DFT results

1. oxygen vacancy in amorphous InGaZnO₄ (cooling rate 270 K/ps), independent structural model 5 with 168 atoms: r²SCAN (remark: a learned potential made the glass; not checked against measurements; the RPA puts such levels lower in energy; corrected for the glass's own relaxation) trap depth below EC of the (+2/0) level, with the energetically preferred site taken for each charge -0.05 eV